{"compound": "BaCa2O3", "space_group": "Immm", "system": "on the lattice of BaSr2O3", "method": "Hartree-Fock+SOC", "remark": "without LO-TO splitting", "highest-frequency Γ mode without LO–TO splitting [cm⁻¹]": 361}
{"compound": "LuNbO4 (lutetium niobate)", "space_group": "No. 14", "method": "PBEsol", "remark": "without LO-TO splitting", "highest-frequency Γ mode without LO–TO splitting [cm⁻¹]": 807}
{"compound": "CsZnInBr4Cl2", "space_group": "C2", "method": "HSE06", "average volume per atom [Å^3/atom]": 36}
{"compound": "WPtAu", "space_group": "No. 129", "method": "r²SCAN", "C33 [GPa]": 278.2, "C44 [GPa]": 37.56, "Poisson's ratio (Voigt–Reuss–Hill average)": 0.384, "longitudinal acoustic velocity (polycrystalline average) [km/s]": 3.883, "aggregate shear-wave velocity VS [km/s]": 1.685, "elastic-constant Debye temperature TD [K]": 224.0}
{"compound": "Pt6CuSb", "space_group": "No. 225", "method": "HSE06", "average volume per atom [Å^3/atom]": 15}
{"compound": "BaC2 (barium acetylide)", "space_group": "No. 12", "system": "keeping the CaC2 lattice", "method": "r²SCAN", "direction-averaged n(0)": 2.306}
{"compound": "ZnGaAl", "space_group": "No. 216", "method": "HSE06", "theoretical Eg [eV]": 0.0}
{"compound": "MgCd3SeTe3", "space_group": "No. 25", "method": "MS-PBEl", "average volume per atom [Å^3/atom]": 33}
{"compound": "MgSn2Te3", "space_group": "P-3m1", "method": "r²SCAN", "heat of formation [eV/atom]": -0.5}
{"compound": "ScBiS2", "space_group": "No. 15", "method": "HISS", "theoretical Eg [eV]": 0.0}
{"compound": "CdHg2Be2O5", "space_group": "No. 160", "method": "HSE06", "theoretical smallest valence-to-conduction band gap at the same k-point [eV]": 0.989}
{"compound": "Al2BAs3", "space_group": "No. 44", "system": "under biaxial strain of +1% in the (100) plane", "method": "TM", "E_strain [meV atom⁻¹]": 2.560, "avg. in-plane stress (+ = tension) [GPa]": 2.108}
{"compound": "Ir3PtRh4", "space_group": "R-3m", "method": "MACE-MPA-0 (machine-learned potential)", "Voigt–Reuss–Hill shear modulus [GPa]": 165.3, "VRH-averaged elastic modulus E [GPa]": 426.3, "C11 [GPa]": 578.5, "C12 [GPa]": 230.1, "C13 [GPa]": 203.9, "C33 [GPa]": 603.7}
{"compound": "CsAlS2", "space_group": "No. 15", "method": "sX-LDA", "theoretical Eg [eV]": 3.8}
{"compound": "VNbCSn", "space_group": "No. 187", "method": "MS-B86bl", "near-Fermi-level density of states (DOS, window half-width ≈ 0.2 eV) [states/eV per atom]": 0.564}
{"compound": "RuAl3", "space_group": "No. 223", "method": "optB88-vdW", "average volume per atom [Å^3/atom]": 15}
{"compound": "YInGe2O7", "space_group": "No. 5", "method": "HSE06", "average nearest-neighbor distance around Ge (CN = 4) [Å]": 1.750}
{"compound": "ZnCdSn2P3As", "space_group": "No. 1", "system": "+2% biaxial strain parallel to (001), zero out-of-plane strain", "method": "r²SCAN", "frequency of the lowest Γ-point optical mode (negative values denote imaginary frequencies) [cm⁻¹]": 68.11}
{"compound": "In4P3As", "space_group": "P3m1", "system": "+1.6% uniaxial strain along [0001]", "method": "PBEsol", "theoretical Eg [eV]": 0.2}
{"compound": "BiSbS2O6F2", "space_group": "Pm", "method": "LDA", "average volume per atom [Å^3/atom]": 16}
{"compound": "C2GeSi7", "space_group": "R3m", "method": "PET-OMAD-S (machine-learned potential)", "C44 [GPa]": 52.23, "Poisson's ratio (Voigt–Reuss–Hill average)": 0.272, "empirical Vickers hardness estimate [GPa]": 8.549, "longitudinal acoustic velocity (polycrystalline average) [km/s]": 7.690, "aggregate shear-wave velocity VS [km/s]": 4.302, "elastic-constant Debye temperature TD [K]": 566.8}
{"compound": "Mg3Rh2Cu", "space_group": "No. 65", "method": "PBEsol+DMFT", "maximum PM-phase persistent d-shell moment [μ_B]": 0.015, "instantaneous d-shell moment (maximum over sites) [μ_B]": 0.947, "quasiparticle mass enhancement 1/Z": 1.048}
{"compound": "InGaNBi", "space_group": "No. 156", "method": "HSE12s", "frequency of the lowest Γ-point optical mode (negative values denote imaginary frequencies) [cm⁻¹]": 32.11}
{"compound": "CsErTe2", "space_group": "No. 166", "method": "LDA", "remark": "not the ground state", "theoretical Eg [eV]": 0.0}